Computed values

Calculations on the Ru_Cu + C_i defect complex in Cu (copper) (space group Fm3̄m) (supercell size: 108 sites) with RPBE on rescaled r2SCAN geometries (remark: not checked against measurements; only an order of magnitude, with no vibrational entropy) yield an equilibrium log₁₀[c_pair/(c1 c2)] in dilute solution at 100 °C (c1 and c2 for unpaired atoms, all concentrations per host atom) of 15.1 and an equilibrium log₁₀[c_pair/(c1 c2)] in dilute solution at 400 °C (c1 and c2 for unpaired atoms, all concentrations per host atom) of 8.7.
With RPBE on rescaled r2SCAN geometries, we obtain for the complex of two manganese atoms replacing two aluminum atoms in Al (aluminum) (space group Fm3̄m) (supercell size: 108 sites) (remark: not checked against measurements; takes r2SCAN's k-mesh correction, which is too large for this functional; may not be converged with the k-mesh; only an order of magnitude, with no vibrational entropy) an equilibrium log₁₀[c_pair/(c1 c2)] in dilute solution at 100 °C (c1 and c2 for unpaired atoms, all concentrations per host atom) of 2.3 and an equilibrium log₁₀[c_pair/(c1 c2)] in dilute solution at 400 °C (c1 and c2 for unpaired atoms, all concentrations per host atom) of 1.8.